Computed values

Task: estimate the HSE06 on r2SCAN geometries result for an O atom (bonded to 1 In, 1 Ga and 1 Zn; 3.38 Å from the defect) at interstitial H (charge -1; as a hydroxyl; nearest metals Ga at 2.4 Å, Zn at 2.5 Å, Zn at 2.9 Å, Zn at 2.9 Å and Ga at 3.1 Å) in amorphous InGaZnO4 (cooled at 3 K/ps) (remark: such values missed their lab check; a learned potential made the glass; metals trap two of the electrons, and in HSE06 such forms are almost never as stable as charge +1).
Answer: ¹⁷O QCC (C_Q) 4.72 MHz